Relaxed structures from a DFT study of the reaction OH* + phenol → OPh* + H2O (surface group's replacement) on hydroxylated wurtzite ZnO(0001), with 5.6 bridging OH per nm²

They can include metastable forms and reference structures, such as a clean host or a free molecule. Learned potentials proposed many of the starting structures, and made any amorphous part.

A slab (C6H18O55Zn48), relaxed in r2SCAN+rVV10 with the first 54 atoms held:
127
Lattice="11.174 0 0 -5.587 9.677 0 0 0 30" pbc="T T F"
H 0.863 1.576 6
H 6.45 1.576 6
H 0.863 4.802 6
H 6.45 4.801 6
H 0.863 8.027 6
H 6.45 8.027 6
O 0.86 1.577 6.964
O 6.447 1.577 6.964
O 3.672 3.197 6.997
O 9.259 3.197 6.997
O 0.86 4.803 6.964
O 6.447 4.803 6.964
O -1.915 6.423 6.997
O 3.672 6.423 6.997
O 0.86 8.028 6.964
O 6.447 8.029 6.964
O -1.915 9.648 6.997
O 3.672 9.649 6.997
Zn 4.475 1.585 7.592
Zn 10.062 1.585 7.592
Zn 1.898 3.19 7.625
Zn 7.486 3.19 7.625
Zn -1.112 4.81 7.592
Zn 4.475 4.81 7.592
Zn -3.689 6.416 7.625
Zn 1.899 6.416 7.625
Zn -1.112 8.036 7.592
Zn 4.475 8.036 7.592
Zn -3.689 9.642 7.625
Zn 1.898 9.642 7.625
O 4.606 1.587 9.586
O 10.193 1.587 9.586
O 1.751 3.179 9.559
O 7.339 3.179 9.559
O -0.981 4.812 9.586
O 4.606 4.812 9.586
O 1.752 6.405 9.559
O 7.339 6.405 9.559
O -0.981 8.038 9.586
O 4.606 8.038 9.586
O -3.836 9.63 9.559
O 1.751 9.63 9.559
Zn 3.638 3.2 10.166
Zn 9.225 3.2 10.166
Zn -1.949 6.425 10.166
Zn 3.638 6.425 10.166
Zn -1.949 9.651 10.166
Zn 3.638 9.651 10.166
Zn 0.864 1.565 10.272
Zn 6.451 1.565 10.272
Zn 0.864 4.791 10.272
Zn 6.451 4.79 10.272
Zn 0.864 8.016 10.272
Zn 6.451 8.016 10.272
O 3.568 3.185 12.122
O 9.174 3.208 12.14
O 3.618 6.421 12.111
O -1.993 9.634 12.132
O 3.57 9.66 12.128
O 0.882 1.573 12.232
O 6.482 1.573 12.233
O 0.883 4.782 12.224
O 6.465 4.765 12.216
O -1.995 6.427 12.17
O 0.895 8.03 12.234
O 6.453 8.055 12.214
Zn 4.562 1.586 12.673
Zn 10.142 1.583 12.697
Zn -1.01 4.79 12.71
Zn 4.547 4.79 12.678
Zn -1.002 8.058 12.707
Zn 4.54 8.053 12.695
Zn 1.811 6.395 12.897
Zn 7.293 6.414 12.861
Zn 1.779 3.177 12.977
Zn 7.374 3.176 12.986
Zn -3.798 9.646 12.963
Zn 1.784 9.646 12.983
O 4.542 1.587 14.587
O 10.106 1.606 14.621
O 4.538 4.782 14.593
O 4.51 8.068 14.614
O -1.015 4.86 14.679
O -0.992 8.021 14.686
O 1.878 6.359 14.85
Zn -2.003 6.447 14.944
O 7.293 6.421 14.863
O -3.757 9.624 14.949
O 1.791 3.173 14.983
O 7.4 3.19 14.993
O 1.777 9.625 15.003
Zn 3.71 3.185 15.317
Zn 3.765 6.413 15.313
Zn 9.313 3.216 15.37
Zn -1.862 9.666 15.367
Zn 3.71 9.671 15.37
Zn 0.802 7.939 15.513
Zn 0.677 1.573 15.583
Zn 6.238 1.569 15.608
Zn 0.745 4.827 15.631
Zn 6.249 4.787 15.581
Zn 6.245 8.057 15.582
O 10.929 0.006 16.673
O -0.318 3.244 16.727
O 5.265 3.204 16.71
O 5.354 6.422 16.666
O 5.151 0.095 16.784
O 0.491 6.493 16.978
H 10.77 0.017 17.623
H 5.079 6.442 17.587
H -0.272 6.573 17.559
H 4.911 0.363 17.675
H -0.431 3.201 17.68
H 5.114 3.272 17.656
H 1.786 6.585 17.831
H 1.39 8.884 17.792
O 2.675 6.586 18.331
C 2.298 8.966 18.38
H 7.733 1.418 18.515
C 3.02 7.819 18.735
C 8.309 0.542 18.804
C 4.159 7.961 19.537
C 9.447 0.684 19.594
H 4.702 7.071 19.838
H 9.768 1.661 19.932
C 4.568 9.218 19.96
H 5.45 9.305 20.585

A slab (C6H18O55Zn48), relaxed in r2SCAN+rVV10 with the first 54 atoms held:
127
Lattice="11.174 0 0 -5.587 9.677 0 0 0 30" pbc="T T F"
H 0.863 1.576 6
H 6.45 1.576 6
H 0.863 4.802 6
H 6.45 4.801 6
H 0.863 8.027 6
H 6.45 8.027 6
O 0.86 1.577 6.964
O 6.447 1.577 6.964
O 3.672 3.197 6.997
O 9.259 3.197 6.997
O 0.86 4.803 6.964
O 6.447 4.803 6.964
O -1.915 6.423 6.997
O 3.672 6.423 6.997
O 0.86 8.028 6.964
O 6.447 8.029 6.964
O -1.915 9.648 6.997
O 3.672 9.649 6.997
Zn 4.475 1.585 7.592
Zn 10.062 1.585 7.592
Zn 1.898 3.19 7.625
Zn 7.486 3.19 7.625
Zn -1.112 4.81 7.592
Zn 4.475 4.81 7.592
Zn -3.689 6.416 7.625
Zn 1.899 6.416 7.625
Zn -1.112 8.036 7.592
Zn 4.475 8.036 7.592
Zn -3.689 9.642 7.625
Zn 1.898 9.642 7.625
O 4.606 1.587 9.586
O 10.193 1.587 9.586
O 1.751 3.179 9.559
O 7.339 3.179 9.559
O -0.981 4.812 9.586
O 4.606 4.812 9.586
O 1.752 6.405 9.559
O 7.339 6.405 9.559
O -0.981 8.038 9.586
O 4.606 8.038 9.586
O -3.836 9.63 9.559
O 1.751 9.63 9.559
Zn 3.638 3.2 10.166
Zn 9.225 3.2 10.166
Zn -1.949 6.425 10.166
Zn 3.638 6.425 10.166
Zn -1.949 9.651 10.166
Zn 3.638 9.651 10.166
Zn 0.864 1.565 10.272
Zn 6.451 1.565 10.272
Zn 0.864 4.791 10.272
Zn 6.451 4.79 10.272
Zn 0.864 8.016 10.272
Zn 6.451 8.016 10.272
O 3.579 3.171 12.129
O 9.185 3.215 12.133
O -1.998 6.388 12.143
O 3.59 6.412 12.12
O -2 9.622 12.14
O 3.597 9.643 12.11
O 0.9 1.561 12.222
O 6.468 1.612 12.223
O 6.448 4.787 12.221
O 6.471 8.047 12.218
O 0.876 8.054 12.236
O 0.887 4.799 12.257
Zn 4.556 1.564 12.694
Zn 10.154 1.587 12.661
Zn 4.54 4.789 12.694
Zn -1.044 8.009 12.698
Zn 4.56 8.029 12.68
Zn -1.023 4.794 12.772
Zn 7.388 0.011 12.896
Zn 1.794 6.439 12.913
Zn 7.333 6.414 12.898
Zn 1.784 3.158 12.954
Zn 7.389 3.208 12.97
Zn -3.805 9.638 12.993
O 4.542 1.517 14.625
O 10.123 1.563 14.56
O 4.455 4.765 14.616
O -1.036 7.925 14.648
O 4.51 8.009 14.594
O -0.992 4.804 14.741
O 7.415 0.075 14.895
O 7.287 6.406 14.873
O 1.791 6.521 14.932
O 1.787 3.135 14.979
O 7.417 3.239 14.964
O -3.772 9.617 14.994
Zn 3.706 3.127 15.342
Zn -2.012 6.37 15.257
Zn -1.858 9.575 15.344
Zn 3.733 9.641 15.299
Zn 9.329 3.137 15.424
Zn 0.852 4.814 15.398
Zn 3.722 6.412 15.357
Zn 0.765 8.169 15.375
Zn 0.616 1.531 15.644
Zn 6.29 1.629 15.558
Zn 6.219 4.792 15.555
Zn 6.239 8.004 15.591
O 5.292 3.127 16.683
O 5.315 6.356 16.681
O -0.241 9.509 16.672
O 5.25 9.529 16.678
O -0.584 2.702 16.902
H -0.206 3.476 17.343
O 0.594 5.28 17.346
O -1.684 6.431 17.322
H -0.763 6.01 17.442
H 10.709 0.049 17.609
H 5.166 3.175 17.634
H 5.083 6.342 17.617
H -0.39 9.35 17.609
H -2.296 5.904 17.845
H 1.339 7.718 17.988
C 1.673 5.593 18.062
H 2.278 3.552 18.327
C 1.992 6.931 18.358
C 2.524 4.586 18.551
C 3.097 7.242 19.139
C 3.622 4.908 19.335
H 3.315 8.28 19.362
C 3.919 6.235 19.639
H 4.246 4.113 19.734
H 4.767 6.479 20.268

A slab (C6H18O55Zn48), relaxed in r2SCAN+rVV10 with the first 54 atoms held:
127
Lattice="11.174 0 0 -5.587 9.677 0 0 0 30" pbc="T T F"
H 0.863 1.576 6
H 6.45 1.576 6
H 0.863 4.802 6
H 6.45 4.802 6
H 0.863 8.027 6
H 6.45 8.027 6
O 0.86 1.577 6.964
O 6.447 1.577 6.964
O 3.672 3.197 6.997
O 9.259 3.197 6.997
O 0.86 4.803 6.964
O 6.447 4.803 6.964
O -1.915 6.423 6.997
O 3.672 6.423 6.997
O 0.86 8.028 6.964
O 6.447 8.029 6.964
O -1.915 9.648 6.997
O 3.672 9.648 6.997
Zn 4.475 1.585 7.592
Zn 10.062 1.585 7.592
Zn 1.898 3.19 7.626
Zn 7.486 3.19 7.626
Zn -1.112 4.81 7.592
Zn 4.475 4.81 7.592
Zn -3.688 6.416 7.626
Zn 1.898 6.416 7.626
Zn -1.112 8.036 7.592
Zn 4.475 8.036 7.592
Zn -3.688 9.642 7.626
Zn 1.898 9.642 7.626
O 4.606 1.587 9.586
O 10.193 1.587 9.586
O 1.752 3.179 9.559
O 7.339 3.179 9.559
O -0.981 4.812 9.586
O 4.606 4.812 9.586
O 1.752 6.405 9.559
O 7.339 6.405 9.559
O -0.981 8.038 9.586
O 4.606 8.038 9.586
O -3.836 9.63 9.559
O 1.752 9.63 9.559
Zn 3.638 3.2 10.166
Zn 9.225 3.2 10.166
Zn -1.949 6.425 10.166
Zn 3.638 6.425 10.166
Zn -1.949 9.651 10.166
Zn 3.638 9.651 10.166
Zn 0.864 1.565 10.272
Zn 6.451 1.565 10.272
Zn 0.864 4.791 10.272
Zn 6.451 4.79 10.272
Zn 0.864 8.016 10.272
Zn 6.451 8.016 10.272
O 3.589 3.16 12.134
O 9.209 3.217 12.127
O -1.998 6.376 12.132
O 3.589 6.406 12.12
O -2.006 9.626 12.135
O 3.583 9.639 12.117
O 0.894 1.563 12.221
O 6.471 1.612 12.241
O 6.442 4.806 12.216
O 6.462 8.049 12.216
O 0.883 8.056 12.236
O 0.894 4.798 12.254
Zn 4.55 1.553 12.709
Zn 10.152 1.578 12.668
Zn 4.536 4.787 12.704
Zn -1.047 8.004 12.667
Zn 4.554 8.024 12.686
Zn -1.011 4.803 12.784
Zn 7.383 0.001 12.918
Zn 7.41 3.239 12.914
Zn 1.794 6.436 12.92
Zn 7.344 6.426 12.903
Zn 1.787 3.157 12.955
Zn -3.813 9.638 12.989
O 10.093 1.538 14.567
O 4.459 4.741 14.628
O -1.051 7.913 14.593
O 4.484 7.995 14.599
O 4.562 1.47 14.657
O -0.971 4.805 14.748
O 7.46 3.31 14.907
O 7.304 6.427 14.868
O 1.784 6.515 14.936
O 7.366 0.073 14.967
O 1.804 3.115 14.97
O -3.791 9.619 14.984
Zn -1.999 6.356 15.306
Zn -1.883 9.533 15.346
Zn 3.716 9.621 15.323
Zn 6.366 1.741 15.381
Zn -1.813 3.144 15.429
Zn 3.716 3.102 15.359
Zn 0.87 4.793 15.423
Zn 3.708 6.391 15.376
Zn 0.72 8.137 15.383
Zn 6.236 4.827 15.548
Zn 0.609 1.513 15.643
Zn 6.226 7.995 15.595
O 5.346 3.057 16.662
O 5.31 6.336 16.666
O 5.237 9.496 16.683
O -0.562 2.672 16.89
O -0.55 9.014 16.852
O -1.56 6.593 17.293
H -1.237 7.532 17.336
H -0.179 3.434 17.351
O 0.668 5.168 17.371
H -0.738 6.05 17.454
H -0.278 9.641 17.529
H 10.721 0.006 17.62
H 5.278 3.147 17.616
H 5.123 6.309 17.612
H 1.414 7.592 18.033
C 1.758 5.47 18.069
H 2.362 3.425 18.321
C 2.082 6.806 18.375
C 2.617 4.458 18.54
C 3.196 7.109 19.146
C 3.724 4.774 19.315
H 3.414 8.145 19.382
C 4.027 6.099 19.626
H 4.351 3.977 19.704
H 4.883 6.337 20.245

A slab (C6H16O54Zn48), relaxed in r2SCAN+rVV10 with the first 54 atoms held:
124
Lattice="11.174 0 0 -5.587 9.677 0 0 0 30" pbc="T T F"
H 0.863 1.576 6
H 6.45 1.576 6
H 0.863 4.802 6
H 6.45 4.801 6
H 0.863 8.027 6
H 6.45 8.027 6
O 0.86 1.577 6.964
O 6.447 1.577 6.964
O 3.672 3.197 6.997
O 9.259 3.197 6.997
O 0.86 4.803 6.964
O 6.447 4.803 6.964
O -1.915 6.423 6.997
O 3.672 6.423 6.997
O 0.86 8.028 6.964
O 6.447 8.029 6.964
O -1.915 9.648 6.997
O 3.672 9.649 6.997
Zn 4.475 1.585 7.592
Zn 10.062 1.585 7.592
Zn 1.898 3.19 7.625
Zn 7.486 3.19 7.625
Zn -1.112 4.81 7.592
Zn 4.475 4.81 7.592
Zn -3.689 6.416 7.625
Zn 1.899 6.416 7.625
Zn -1.112 8.036 7.592
Zn 4.475 8.036 7.592
Zn -3.689 9.642 7.625
Zn 1.898 9.642 7.625
O 4.606 1.587 9.586
O 10.193 1.587 9.586
O 1.751 3.179 9.559
O 7.339 3.179 9.559
O -0.981 4.812 9.586
O 4.606 4.812 9.586
O 1.752 6.405 9.559
O 7.339 6.405 9.559
O -0.981 8.038 9.586
O 4.606 8.038 9.586
O -3.836 9.63 9.559
O 1.751 9.63 9.559
Zn 3.638 3.2 10.166
Zn 9.225 3.2 10.166
Zn -1.949 6.425 10.166
Zn 3.638 6.425 10.166
Zn -1.949 9.651 10.166
Zn 3.638 9.651 10.166
Zn 0.864 1.565 10.272
Zn 6.451 1.565 10.272
Zn 0.864 4.791 10.272
Zn 6.451 4.79 10.272
Zn 0.864 8.016 10.272
Zn 6.451 8.016 10.272
O 3.608 3.174 12.124
O 9.185 3.219 12.143
O -2.015 6.416 12.119
O 3.564 6.416 12.139
O -1.995 9.631 12.127
O 3.61 9.661 12.122
O 0.894 1.547 12.222
O 6.474 1.599 12.223
O 6.45 4.782 12.214
O 0.901 8.032 12.242
O 6.453 8.039 12.216
O 0.877 4.797 12.259
Zn 4.565 1.556 12.708
Zn 10.157 1.6 12.685
Zn -1.046 4.836 12.736
Zn 4.549 4.805 12.701
Zn -1.033 8.018 12.679
Zn 4.55 8.028 12.695
Zn 7.392 0 12.902
Zn 1.803 3.152 12.897
Zn 7.332 6.408 12.908
Zn 7.373 3.205 12.97
Zn 1.774 6.414 12.971
Zn -3.79 9.616 12.973
O 4.556 1.499 14.636
O 10.164 1.639 14.616
O 4.469 4.795 14.621
O -1.002 7.954 14.6
O 4.474 8.03 14.617
O -1.052 4.913 14.691
O 7.442 0.061 14.899
O 1.839 3.103 14.897
O 7.26 6.396 14.854
O 7.414 3.222 14.966
O -3.753 9.588 14.966
O 1.715 6.413 15.074
Zn 9.343 0.013 15.305
Zn 3.747 3.133 15.302
Zn -1.849 3.238 15.328
Zn 0.755 4.672 15.4
Zn 3.683 6.414 15.364
Zn -2.024 6.472 15.352
Zn 0.76 8.165 15.395
Zn -1.84 9.544 15.387
Zn 0.727 1.522 15.562
Zn 6.296 1.618 15.575
Zn 6.231 4.823 15.613
Zn 6.242 7.993 15.586
O 5.295 3.16 16.674
O -0.214 3.29 16.677
O 5.227 6.423 16.689
O -0.192 9.517 16.673
O 5.309 9.669 16.679
O -2.127 7.178 17.177
H -2.458 4.584 17.468
H 5.211 3.222 17.63
H -0.305 3.399 17.628
H -0.412 9.227 17.564
H 5.204 9.636 17.633
H 5.237 6.41 17.652
C -2.936 6.603 18.037
C 8.091 5.199 18.113
C -3.707 7.376 18.933
H -3.598 8.455 18.897
C 7.215 4.609 19.014
H 7.146 3.526 19.052
C 6.587 6.777 19.821
C 6.441 5.389 19.868
H 6.005 7.399 20.494
H 5.76 4.93 20.573

A slab (C6H16O54Zn48), relaxed in r2SCAN+rVV10 with the first 54 atoms held:
124
Lattice="11.174 0 0 -5.587 9.677 0 0 0 30" pbc="T T F"
H 0.863 1.576 6
H 6.45 1.576 6
H 0.863 4.802 6
H 6.45 4.801 6
H 0.863 8.027 6
H 6.45 8.027 6
O 0.86 1.577 6.964
O 6.447 1.577 6.964
O 3.672 3.197 6.997
O 9.259 3.197 6.997
O 0.86 4.803 6.964
O 6.447 4.803 6.964
O -1.915 6.423 6.997
O 3.672 6.423 6.997
O 0.86 8.028 6.964
O 6.447 8.029 6.964
O -1.915 9.648 6.997
O 3.672 9.649 6.997
Zn 4.475 1.585 7.592
Zn 10.062 1.585 7.592
Zn 1.898 3.19 7.625
Zn 7.486 3.19 7.625
Zn -1.112 4.81 7.592
Zn 4.475 4.81 7.592
Zn -3.689 6.416 7.625
Zn 1.899 6.416 7.625
Zn -1.112 8.036 7.592
Zn 4.475 8.036 7.592
Zn -3.689 9.642 7.625
Zn 1.898 9.642 7.625
O 4.606 1.587 9.586
O 10.193 1.587 9.586
O 1.751 3.179 9.559
O 7.339 3.179 9.559
O -0.981 4.812 9.586
O 4.606 4.812 9.586
O 1.752 6.405 9.559
O 7.339 6.405 9.559
O -0.981 8.038 9.586
O 4.606 8.038 9.586
O -3.836 9.63 9.559
O 1.751 9.63 9.559
Zn 3.638 3.2 10.166
Zn 9.225 3.2 10.166
Zn -1.949 6.425 10.166
Zn 3.638 6.425 10.166
Zn -1.949 9.651 10.166
Zn 3.638 9.651 10.166
Zn 0.864 1.565 10.272
Zn 6.451 1.565 10.272
Zn 0.864 4.791 10.272
Zn 6.451 4.79 10.272
Zn 0.864 8.016 10.272
Zn 6.451 8.016 10.272
O 3.614 3.167 12.129
O 9.199 3.21 12.133
O -2.026 6.404 12.112
O 3.561 6.414 12.141
O -2 9.631 12.123
O 3.594 9.658 12.13
O 0.891 1.546 12.225
O 6.479 1.602 12.233
O 6.445 4.802 12.214
O 0.901 8.036 12.241
O 6.448 8.043 12.22
O 0.894 4.798 12.251
Zn 4.564 1.546 12.709
Zn 10.156 1.588 12.694
Zn -1.031 4.833 12.71
Zn 4.544 4.805 12.706
Zn -1.039 8.01 12.658
Zn 4.544 8.028 12.699
Zn 1.804 3.151 12.898
Zn 7.388 3.229 12.931
Zn 7.334 6.421 12.924
Zn 1.794 9.67 12.926
Zn 1.769 6.421 12.98
Zn -3.79 9.617 12.982
O 4.578 1.464 14.645
O 10.148 1.618 14.627
O 4.469 4.779 14.631
O -1.031 7.92 14.561
O 4.452 8.029 14.621
O -1.017 4.886 14.65
O 1.851 3.091 14.9
O 7.445 3.289 14.923
O 7.269 6.424 14.881
O 7.393 0.068 14.954
O -3.751 9.591 14.974
O 1.708 6.419 15.075
Zn 9.315 0.003 15.324
Zn 3.758 3.105 15.299
Zn -1.824 3.246 15.326
Zn -2.006 6.427 15.331
Zn 0.768 4.672 15.407
Zn 3.668 6.404 15.366
Zn -1.833 9.519 15.398
Zn 6.353 1.703 15.455
Zn 0.701 8.149 15.456
Zn 0.722 1.518 15.567
Zn 6.23 4.85 15.618
Zn 6.22 8.006 15.599
O 5.35 3.116 16.646
O -0.204 3.285 16.672
O 5.211 6.414 16.685
O 5.298 9.655 16.684
O -0.391 9.214 16.807
O -1.797 6.742 17.248
H -0.781 8.539 17.386
H 5.27 3.058 17.602
H -0.306 3.429 17.617
H 5.215 6.386 17.649
H 5.209 9.606 17.64
H 8.488 4.322 17.775
C -2.791 6.454 18.061
C 7.958 5.125 18.284
H -3.152 8.501 18.604
C -3.473 7.475 18.759
C 6.924 4.84 19.165
H 6.646 3.805 19.342
C 6.662 7.178 19.627
C 6.256 5.86 19.838
H 6.162 7.983 20.157
H 5.455 5.633 20.53

A slab (C6H16O54Zn48), relaxed in r2SCAN+rVV10 with the first 54 atoms held:
124
Lattice="11.174 0 0 -5.587 9.677 0 0 0 30" pbc="T T F"
H 0.863 1.576 6
H 6.45 1.576 6
H 0.863 4.802 6
H 6.45 4.801 6
H 0.863 8.027 6
H 6.45 8.027 6
O 0.86 1.577 6.964
O 6.447 1.577 6.964
O 3.672 3.197 6.997
O 9.259 3.197 6.997
O 0.86 4.803 6.964
O 6.447 4.803 6.964
O -1.915 6.423 6.997
O 3.672 6.423 6.997
O 0.86 8.028 6.964
O 6.447 8.029 6.964
O -1.915 9.648 6.997
O 3.672 9.649 6.997
Zn 4.475 1.585 7.592
Zn 10.062 1.585 7.592
Zn 1.898 3.19 7.625
Zn 7.486 3.19 7.625
Zn -1.112 4.81 7.592
Zn 4.475 4.81 7.592
Zn -3.689 6.416 7.625
Zn 1.899 6.416 7.625
Zn -1.112 8.036 7.592
Zn 4.475 8.036 7.592
Zn -3.689 9.642 7.625
Zn 1.898 9.642 7.625
O 4.606 1.587 9.586
O 10.193 1.587 9.586
O 1.751 3.179 9.559
O 7.339 3.179 9.559
O -0.981 4.812 9.586
O 4.606 4.812 9.586
O 1.752 6.405 9.559
O 7.339 6.405 9.559
O -0.981 8.038 9.586
O 4.606 8.038 9.586
O -3.836 9.63 9.559
O 1.751 9.63 9.559
Zn 3.638 3.2 10.166
Zn 9.225 3.2 10.166
Zn -1.949 6.425 10.166
Zn 3.638 6.425 10.166
Zn -1.949 9.651 10.166
Zn 3.638 9.651 10.166
Zn 0.864 1.565 10.272
Zn 6.451 1.565 10.272
Zn 0.864 4.791 10.272
Zn 6.451 4.79 10.272
Zn 0.864 8.016 10.272
Zn 6.451 8.016 10.272
O 3.609 3.183 12.117
O 9.184 3.22 12.14
O -2.01 6.428 12.126
O 3.566 6.424 12.135
O -1.988 9.618 12.138
O 3.606 9.658 12.122
O 0.891 1.544 12.221
O 6.485 1.592 12.221
O 6.454 4.78 12.216
O 0.881 8.029 12.246
O 6.456 8.04 12.215
O 0.878 4.797 12.258
Zn 4.57 1.561 12.676
Zn 10.152 1.599 12.684
Zn -1.049 4.837 12.727
Zn 4.55 4.813 12.689
Zn -1.034 8.011 12.748
Zn 4.553 8.033 12.696
Zn 1.804 3.149 12.882
Zn 7.337 6.411 12.903
Zn 1.801 9.661 12.911
Zn 7.377 3.198 12.97
Zn 1.775 6.422 12.968
Zn -3.791 9.617 12.97
O 4.56 1.542 14.596
O 10.154 1.644 14.611
O 4.469 4.818 14.611
O 4.5 8.041 14.619
O -1.052 4.914 14.679
O -1.022 7.949 14.691
O 7.445 0.026 14.9
O 1.845 3.095 14.883
O 7.253 6.399 14.851
O 7.412 3.218 14.971
O 1.731 6.414 15.042
O -3.754 9.598 14.97
Zn 9.341 0.016 15.302
Zn -1.849 3.247 15.344
Zn 3.749 3.156 15.291
Zn 0.766 4.664 15.338
Zn -2.052 6.434 15.406
Zn 3.688 6.435 15.352
Zn -1.839 9.609 15.354
Zn 0.754 8.16 15.483
Zn 0.713 1.53 15.564
Zn 6.294 1.616 15.576
Zn 6.227 4.824 15.573
Zn 6.256 8.002 15.592
O 5.385 0.014 16.639
O 10.888 0.002 16.684
O 5.288 3.216 16.675
O -0.214 3.278 16.661
O 5.245 6.435 16.706
H 0.195 5.889 17.158
O -2.273 6.774 17.312
H 10.752 0.05 17.634
H 5.171 3.206 17.629
H -0.306 3.429 17.606
H -0.283 9.553 17.59
H 5.198 6.447 17.665
C 0.045 6.681 17.885
C -1.277 7.154 18.068
H 2.108 6.76 18.458
C 1.111 7.151 18.643
C -1.468 8.09 19.112
H -2.474 8.455 19.288
C 0.905 8.106 19.633
C -0.398 8.551 19.866
H 1.731 8.481 20.224
H -0.581 9.279 20.65

A slab (C6H16O54Zn48), relaxed in r2SCAN+rVV10 with the first 54 atoms held:
124
Lattice="11.174 0 0 -5.587 9.677 0 0 0 30" pbc="T T F"
H 0.863 1.576 6
H 6.45 1.576 6
H 0.863 4.802 6
H 6.45 4.802 6
H 0.863 8.027 6
H 6.45 8.027 6
O 0.86 1.577 6.964
O 6.447 1.577 6.964
O 3.672 3.197 6.997
O 9.259 3.197 6.997
O 0.86 4.803 6.964
O 6.447 4.803 6.964
O -1.915 6.423 6.997
O 3.672 6.423 6.997
O 0.86 8.028 6.964
O 6.447 8.029 6.964
O -1.915 9.648 6.997
O 3.672 9.648 6.997
Zn 4.475 1.585 7.592
Zn 10.062 1.585 7.592
Zn 1.898 3.19 7.626
Zn 7.486 3.19 7.626
Zn -1.112 4.81 7.592
Zn 4.475 4.81 7.592
Zn -3.688 6.416 7.626
Zn 1.898 6.416 7.626
Zn -1.112 8.036 7.592
Zn 4.475 8.036 7.592
Zn -3.688 9.642 7.626
Zn 1.898 9.642 7.626
O 4.606 1.587 9.586
O 10.193 1.587 9.586
O 1.752 3.179 9.559
O 7.339 3.179 9.559
O -0.981 4.812 9.586
O 4.606 4.812 9.586
O 1.752 6.405 9.559
O 7.339 6.405 9.559
O -0.981 8.038 9.586
O 4.606 8.038 9.586
O -3.836 9.63 9.559
O 1.752 9.63 9.559
Zn 3.638 3.2 10.166
Zn 9.225 3.2 10.166
Zn -1.949 6.425 10.166
Zn 3.638 6.425 10.166
Zn -1.949 9.651 10.166
Zn 3.638 9.651 10.166
Zn 0.864 1.565 10.272
Zn 6.451 1.565 10.272
Zn 0.864 4.791 10.272
Zn 6.451 4.79 10.272
Zn 0.864 8.016 10.272
Zn 6.451 8.016 10.272
O 3.603 3.177 12.126
O 9.178 3.206 12.124
O -2.02 6.426 12.115
O 3.563 6.422 12.14
O -1.981 9.621 12.139
O 3.611 9.665 12.126
O 0.89 1.549 12.226
O 6.48 1.603 12.223
O 0.903 4.792 12.241
O 6.45 4.786 12.218
O 6.448 8.036 12.213
O 0.884 8.029 12.257
Zn 4.57 1.565 12.689
Zn 10.153 1.608 12.706
Zn -1.034 4.824 12.667
Zn 4.547 4.809 12.697
Zn -1.04 8.001 12.728
Zn 4.548 8.032 12.704
Zn 1.8 3.152 12.914
Zn 7.333 6.413 12.915
Zn 1.804 9.675 12.896
Zn 7.385 3.211 12.976
Zn 1.772 6.409 12.975
Zn -3.793 9.611 12.952
O 4.572 1.528 14.621
O 10.156 1.675 14.636
O 4.463 4.805 14.62
O -1.013 4.9 14.578
O 4.47 8.047 14.627
O -1.038 7.931 14.678
O 7.432 0.057 14.898
O 1.833 3.086 14.924
O 7.263 6.423 14.865
O -3.745 9.579 14.945
O 7.426 3.244 14.968
O 1.713 6.416 15.075
Zn 9.34 0.039 15.298
Zn 3.744 3.148 15.313
Zn -2.017 6.379 15.349
Zn -1.837 9.594 15.325
Zn -1.833 3.305 15.387
Zn 0.734 4.675 15.423
Zn 3.678 6.426 15.367
Zn 0.762 8.16 15.403
Zn 0.735 1.5 15.522
Zn 6.315 1.637 15.562
Zn 6.232 4.834 15.59
Zn 6.233 7.998 15.615
O 10.911 0.024 16.658
O 5.308 3.172 16.679
O -0.269 3.44 16.724
O 5.223 6.417 16.69
O -0.208 9.544 16.676
O -2.009 5.781 17.212
H -0.594 3.923 17.494
H 10.83 0.024 17.616
H 5.213 3.217 17.635
H -2.531 8.34 17.56
H -0.301 9.43 17.626
H 5.23 6.442 17.653
C -2.886 6.276 18.056
C -3.128 7.664 18.169
H 7.724 4.355 18.832
C 7.542 5.423 18.9
C -4.063 8.163 19.066
H -4.2 9.238 19.144
C 6.602 5.933 19.783
C 6.367 7.306 19.872
H 6.044 5.252 20.418
H 5.642 7.697 20.574
